[r2SCAN molecular dynamics] (110) surface of tungsten, initially bare, with 3.5 hydrogen atoms added per square nanometer, recoil ejection of H from the surface, T = 0 K, cell area A = 0.85 nm², outward recoil ⊥ surface, outermost H bound to 3 substrate W atoms (remark: not checked against measurements): estimated asymptotic outward kinetic energy of H for an initial recoil energy of 3.352 eV = 0.08 eV, estimated asymptotic outward kinetic energy of H for an initial recoil energy of 4.821 eV = 1.57 eV
[r2SCAN molecular dynamics] Si(111), with one OH on each top Si atom, recoil ejection of H from the surface, PKA: H with 1 H–O bond to the surface, depth from topmost atom: 0.01 Å, direction: outward normal, cell: 1.15 nm², temperature: 0 K (remark: not checked against measurements): estimated asymptotic outward kinetic energy of H for an initial recoil energy of 5.394 eV = 0.14 eV, estimated asymptotic outward kinetic energy of H for an initial recoil energy of 6.631 eV = 1.61 eV